the reaction TaH2Cp2* → TaHCp2* + H* on N-terminated ε-TaN(10-11) was studied in harmonic transition-state theory on rev-vdW-DF2 (remark: this method missed its lab check on barriers; an adsorbate's ring lies on the surface, and has nearly left its metal), where its log10 of the forward rate coefficient in s⁻¹ at 200 °C equals 11.6, its log10 of the forward rate coefficient in s⁻¹ at 300 °C equals 11.9, its log10 of the forward rate coefficient in s⁻¹ at 400 °C equals 12.2 and its log10 of the reverse rate constant in s⁻¹ at 300 °C, per site at unit coverages equals 5.6.
Within r²SCAN, vacancy-assisted Pt migration in cubic AlIr in No. 221 (on Al's site, paired with a vacancy of Al) (remark: this method missed its lab check; the ideal crystal is unstable in this method; may not be converged with the cell's size; an upper bound) is found to have a Q at fixed vacancy concentration of 2.90 eV.
Within HSE06, an Al–Mg defect pair (Al_In–Mg_In) in bixbyite indium(III) oxide (charge 0, spin 1/2, on the In site with 6 O at a mean 2.18 Å and the In site with 6 O at a mean 2.19 Å, about C1 symmetry, nucleus: In with 6 O at 2.10 to 2.26 Å, 3.93 Å from the atom with the most spin) (remark: a lower, rearranged state exists; the isotropic part lacks core polarization) is found to have an A_iso(¹¹⁵In) of -30.9 MHz and an anisotropic ¹¹⁵In hyperfine interaction constant b (A∥ = a + 2b) of 0.25 MHz.
Within harmonic transition-state theory on rev-vdW-DF2, SiH4(ads) → SiH3(ads) + H(ads) on iPr-amd-precovered (1.3 nm⁻²) Ni/Si-terminated NiSi(111) (1.54 nm² cell, iPr-amd: N,N'-diisopropylacetamidinate) (remark: this method missed its lab check on clean surfaces' barriers; any barrier to entering the layer is left out; no saddle was found on the path) is found to have a base-10 logarithm of the reaction probability per incident gas molecule at 300 °C, if not blocked by the layer of -1.3.
Within TASK, O interstitial near the amorphous HfO2/amorphous InGaZnO4 interface (3.2 Å into the amorphous HfO2 from interface 2, bonded to 1 Hf + 1 O at charge +2, bonded to 1 Ga + 2 In + 1 Zn at charge -2) (remark: one site in one model; the defect moves or rebonds away from this site; not converged with the cell's size; its depth differs with its charge; the same calculation in HSE06 missed its lab check) is found to have a disproportionation energy U_eff for 2 D^q → D^(q+1) + D^(q−1), q = +1 of -0.50 eV and a disproportionation energy U_eff for 2 D^q → D^(q+1) + D^(q−1), q = -1 of -1.70 eV.
the dissociation of gas-phase PH2(NiPr2)⁺ into PH(NiPr2)⁺ and H was studied in ωB97M-V//ωB97X-D3(BJ) (remark: not checked against measurements; the ion is at best metastable), where its energy of dissociation at 0 K equals 1.94 eV.
Within rev-vdW-DF2, Ru(cymene)(tmm) adsorbed on Ru(0001) precovered with 7.5 NH per nm² (1.59 nm² cell, cymene: p-cymene, tmm: trimethylenemethane) (remark: this method missed its lab check on clean surfaces; the layer has a lower arrangement that the search missed; it binds differently on the clean surface) is found to have an adsorption energy relative to that on the clean surface (positive = destabilized) of 0.83 eV.
The (111) surface of MgAl2O4 in Fd-3m (spinel structure, 18.7 Å slab, relaxed in the 1×1 cell, a corrugated cut whose sides interlock by 0.65 Å, with Mg outermost on one side and O on the other) was studied in r²SCAN (remark: may depend on the slab's thickness), where its work function Φ (on the side cut with Mg outermost) equals 2.73 eV and its work function Φ (on the side cut with O outermost) equals 6.95 eV.
an O vacancy holding one H in amorphous In-Al oxide (In:Al = 2:1) was studied in r²SCAN (remark: a learned potential made the glass; not checked against measurements; leaves out levels buried in the valence band; some of its traps are shallow in r2SCAN, and may ionise in a larger cell), where its site-to-site spread (SD) of the occupied defect Kohn-Sham eigenvalue, charge state -1 equals 0.36 eV.
Within r2SCAN+rVV10, the band of the bend of NH bonded to two Si (the 3rd highest in wavenumber of 3 such; one mode per cell) at the reacting site after the step N-H* + HfBr4 → N-HfBr3* + HBr on β-Si3N4(0001) with NH2 and NH coverages of 6.0 and 6.0 nm⁻² (1.5 nm² cell) (remark: not checked against measurements; the product may have lower forms) is found to have an IR band intensity per simulation cell (electric field along the surface normal) of 1.3 km/mol.
Within binary-encounter-Bethe (BEB) theory on G0W0 levels//ωB97X-D3(BJ), gaseous AsBr (name: arsenic monobromide) (remark: this method missed its lab check) is found to have a peak electron-impact TICS of 8.68 Å².
SiH2I2 adsorbed on the Si/Ti-terminated Ti5Si3(0001) surface was studied in detailed balance with unit sticking on RPBE//rev-vdW-DF2 (remark: the same calculation in rev-vdW-DF2 missed its lab check on binding energies; the program warned about an electronic state; an adsorbate has partly split; some starts fell apart, so it may be short-lived), where its log10 of the desorption rate constant in s⁻¹ at 200 °C equals -2.0, its log10 of the desorption rate constant in s⁻¹ at 300 °C equals 1.2 and its log10 of the desorption rate constant in s⁻¹ at 400 °C equals 3.5.
GaMe3 adsorbed on hydroxylated tetragonal SrTiO3(001), SrO-ended, with 3.3 OH that bridge two Sr and 3.3 lattice OH per nm² (coverage 0.83 per nm², intact) was studied in r2SCAN+rVV10 (remark: the real surface's reconstruction is left out; the surface is metastable, as it has a lower form; a bond of the surface opens), where its Bader charge on the adsorbate (net, positive for electron loss) equals -0.15 e and its adsorbate-induced shift of the vacuum level equals 0.55 eV.
Within one-shot HSE06 on r2SCAN+rVV10 orbitals and geometries, a free-standing (111) film of 5 cation layers cut from cubic (fluorite, Fm-3m) CeO2 (with 3 HCl taken up on each face per 51 Å² cell) (remark: this method missed its lab check; sensitive to the arrangement of H; the k-mesh can miss a band edge) is found to have an ionisation potential from the bulk valence band maximum averaged over the two faces of 8.97 eV.
An O–Te defect pair (O_P–Te_P) in 3C-gallium phosphide (charge +1, spin 1/2, about C1 symmetry, nucleus: O with 3 Ga at 1.95 to 2.02 Å, part of the defect, 2.93 Å from the atom with the most spin) was studied in PBEsol on HSE06 geometries (remark: this charge is never the stable one), where its isotropic part of the ¹⁷O hyperfine tensor equals -194 MHz, its uniaxial hyperfine constant b of the oxygen-17 nucleus (A∥ = a + 2b) equals -5.72 MHz, its ¹⁷O quadrupolar coupling constant CQ equals 6.01 MHz and its integrated spin magnetization in the atom's Voronoi volume equals 0.097 electrons.
Within rev-vdW-DF2, O elimination from adsorbed MoO2(acac)2, giving MoO(acac)2* and O*, on Mo(321) at an Al precoverage of 5.4 nm⁻² (1.67 nm² cell, acac: acetylacetonate) is found to have a Mo–O distance in the transition state, breaking bond of 2.96 Å, an imaginary frequency of the transition state (magnitude, rigid slab) of 163 cm⁻¹, a q_ads(TS), net Bader charge of -3.75 e and a zero-point vibrational energy correction to the forward reaction barrier of 0.00 eV.
Within rev-vdW-DF2, ligand loss from adsorbed Al(N(CH3)2)3Cl to adsorbed Al(N(CH3)2)2Cl plus adsorbed N(CH3)2 on D0₂₃ ZrAl3(110) with Al termination (remark: this method puts whole depositions too far uphill) is found to have a reaction energy for separately adsorbed reactants and products of -1.22 eV.
A Ca–vacancy defect pair (Ca_Al–Va_Al) in α-aluminum oxide in No. 167 (in its lowest form at each charge) was studied in r²SCAN (remark: not checked against measurements), where its relaxation volume in charge state -3 with the Fermi level at the valence band maximum equals 18.1 Å^3 and its relaxation volume for q = -3, EF at the CBM equals -5.7 Å^3.
Within B2GP-PLYP-D3(BJ)//ωB97X-D3(BJ), the gas-phase dissociative electron attachment e⁻ + WCl4(OiPr)2 → WCl4(OiPr) + OiPr⁻ (remark: not checked against measurements) is found to have a thermochemical onset at 0 K of 1.57 eV.
Within BEEF-vdW on rev-vdW-DF2 geometries, an ordered monolayer of the thiol C10H5F17S (R-SH → RS* + ½ H2, R = 1H,1H,2H,2H-perfluorodecyl) on bare NiAl(110) surface (remark: not checked against measurements; a small difference, which magnifies errors) is found to have a differential reaction energy per molecule from 2.47 to 2.89 molecules/nm² (negative = favorable) of -1.1 eV and a differential reaction energy per molecule from 2.89 to 3.46 molecules/nm² (negative = favorable) of -1.9 eV.
A Be–Mg defect pair (Be_Ga–Mg_Ga) in wurtzite gallium nitride in No. 186 (net spin 0 μB at charge 0 and 1 μB at charge -1) was studied in HISS (remark: one charge is never the lowest (negative U); the spin is unsure; the carrier changes its orbital on the way; one vibration describes it poorly; from an extrapolated curve; such barriers missed their lab check, and real ones can be far lower), where its height of the crossing point above the initial-state minimum in the configuration coordinate diagram, electron capture at q = 0 equals 0.07 eV.
Ni on B's site in BN in F-43m (charge -1, spin 1, about Cs symmetry, nucleus: Ni with 4 N at 1.81 to 1.82 Å, part of the defect and with the most spin) was studied in r2SCAN on HSE06 geometries (remark: transition-metal guests' couplings missed their lab check; the orbital term is left out, and may be large), where its dipolar hyperfine parameter T for ⁶¹Ni (A∥ = A_iso + 2T) equals 18.5 MHz.
the In-P bond-breaking step in wet etching of InP (modeled by the In(OH)2(H2O)-PH2 cluster) by liquid water (2 further explicit waters, in pure water, hydrolysis) was studied in ωB97M-V/SMD//B3LYP-D4 (remark: this method missed its lab check; includes the metal's uptake of water; the metal may hold too few waters), where its ΔG(isolated reactants → transition state 2) for cleavage of the In–P bond at 25 °C equals 35.2 kJ mol⁻¹ and its ΔGPC relative to isolated reactants (T = 25 °C) equals 28.2 kJ mol⁻¹.
Within HSE06 on r2SCAN+rVV10 geometries, ZrO2:(Ge,Ti) in the polar Pca2₁ phase, on 6.25% and 6.25% of cation sites respectively (stress-free, one quasi-random Zr28Ge2Ti2O64 cell, lowest unconstrained path found for polarization reversal in 32 formula units) (remark: not checked against measurements; the polar phase is strongly distorted; the path passes a structure below both polar states) is found to have a ferroelectric switching barrier of 0.2 meV per formula unit.